* HfS2 (P-3m1) with P on 2.08% of the S sites (6.2×10²⁰ cm⁻³), bulk layered crystal, periodic array of neutral dopants, at the undoped r2SCAN+rVV10 lattice, no spin-orbit coupling: LAK on r2SCAN+rVV10 geometries (remark: not checked against measurements; the valence band edge is ill-defined) calculated mean energy of the minority-spin P p level in the gap relative to the VBM 0.66 eV, calculated lower edge of the minority-spin P p in-gap level relative to the valence band maximum 0.60 eV, calculated top of the minority-spin P p impurity band in the band gap, measured from the valence band maximum 0.70 eV, occupation of the P p level in the gap, minority spin 0.0 %, localisation on P of the minority-spin P p defect level in the gap 35 %